{"formula": "α-cristobalite SiO₂(101) surface with 4.9 single silanol groups/nm²", "case": "reaction O-SiH3* + OH → O-SiH2(OH)* + H (ligand's substitution by a radical; following O-H* + SiH3(NiPr2) → O-SiH3* + HNiPr2; the grafted Si is bonded to one O of the surface), in-plane supercell area of 1.63 nm²", "xc": "HSE06-D3(BJ)//r²SCAN+rVV10 with a ωB97M-V cluster correction", "remark": "not checked against measurements", "reaction energy (from the separated reactants to the separated products) [eV]": -2.04, "reaction energy (from the separated reactants to the adsorbed products, before desorption) [eV]": -2.07, "desorption energy of the gaseous product [eV]": 0.03}